Computed values

polar orthorhombic (Pca21) ZrO2 with Sc on 12.5% of the cation sites and compensating vacancies on 3.12% of the O sites, (001) film at 0% biaxial strain, one quasi-random Zr28Sc4O62 cell, single domain, axis 1 the long one and 3 along the polarization as counted from fluorite
functional: DFT-PBEsol
remark: not checked against measurements; functionals disagree widely
piezoelectric tensor element e33: -0.46 C/m2